With DFT-PBEsol, we obtain for Al₂Ir₂Ge [P3̄m1] a calculated band gap of 0.00 eV.
With DFT-PBEsol, we obtain for Ga₂TiZn [P4/mmm] (using the MgTiGa₂ cell parameters) a calculated band gap of 0.00 eV.